First-principles data

Q: What does EAM (force field) give for Ag$_{3}$Co in I4/mmm (remark: not the ground state)?
A: The compression modulus is 126 GPa.

Task: estimate the HSE06+D3(BJ) result for VReS₃Se in #156.
Answer: compression modulus 73 GPa

Q: What does PET-OMat-S (machine-learned potential) give for ordered In$_{0.5}$Al$_{0.5}$BAs$_{2}$ in Pmm2?
A: The compression modulus is 82 GPa.

Task: estimate the DFT-r2SCAN result for MgAuSb in F-43m.
Answer: compression modulus 80 GPa

Q: What does EAM (force field) give for TiCo5 in P-62m?
A: The compression modulus is 167 GPa.

Task: estimate the PET-OMat-S (machine-learned potential) result for YIr$_{2}$Zn in R3m.
Answer: compression modulus 120 GPa

Task: estimate the DFT-PBEsol result for ordered CuIn$_{0.5}$Al$_{0.5}$TeSe in P1.
Answer: compression modulus 60 GPa

Q: What does DFT-PBEsol give for Mg$_{4}$ZnCd$_{3}$Hg$_{4}$ in P$\bar{4}$3m?
A: The compression modulus is 49 GPa.

Q: What does DFT-PBEsol give for TiHfTaGe6 in P2?
A: The compression modulus is 141 GPa.

Q: What does DFT-PBEsol give for NaLaYAg in P4mm?
A: The compression modulus is 25 GPa.

Q: What does DFT-r2SCAN give for calcium sulfate (CaSO$_{4}$) in I4$_{1}$/amd?
A: The compression modulus is 83 GPa.
As measured, CaSO4 (anhydrite, Cmcm) has a bulk modulus of 54 GPa.

Q: What does DFT-PBEsol give for SrMgS$_{2}$O$_{8}$ in P$\bar{3}$m1?
A: The compression modulus is 72 GPa.

Task: estimate the DFT-PBEsol result for HfTaZn in Fmmm.
Answer: compression modulus 155 GPa

Q: What does MACE-MPA-0 (machine-learned potential) give for Ga$_{2}$Al$_{2}$N$_{3}$P in Cm?
A: The compression modulus is 121 GPa.

Task: estimate the DFT-HSE06 result for MgZrCuZn in F$\bar{4}$3m.
Answer: compression modulus 94 GPa

Q: What does SevenNet-0 (machine-learned potential) give for AuBiO2 in C2/m?
A: The compression modulus is 50 GPa.